crystal	symmetry	system	functional	result
magnesium tin oxide MgSn3O4	I4mm, no. 107	+2.4% shear strain between [110] and [001]	rev-vdW-DF2	theoretical band gap Eg 1.15 eV
Mo2Pt3	P3m1	at 12 GPa	DFT-LDA	near-Fermi-level density of states (DOS, window half-width ≈ 0.2 eV) 0.842 states/eV per atom
strontium titanium hydride SrTiH4	R-3m, no. 166	-	PBEsol+DMFT	theoretical band gap Eg 0.00 eV
Ti2Al3Pt3 intermetallic	R-3m, no. 166	-	r2SCAN meta-GGA	K0 167 GPa